Simulation summary

compound, system, theory, net spin on all the Hf atoms [electrons], net spin on all the O atoms [electrons], net spin on all the Ta atoms [electrons], net spin on all the Zr atoms [electrons]
monoclinic hafnium(IV) oxide, "Ta_Hf-Zr_Hf complex, charge state -1, total spin 1, approximate point group C1", PBEsol on HSE06 geometries, 0.29, 0.60, 1.01, 0.10